[r2SCAN] Zr6PdZn(100) surface [No. 139]: H adsorption energy (r2SCAN) = -0.97 eV, O adsorption energy (r2SCAN) = -3.70 eV, r²SCAN adsorption energy difference ΔE_H* − ΔE_O* = 2.73 eV
[r²SCAN+rVV10] Sc3InS(102) surface [No. 62]: work function = 3.7 eV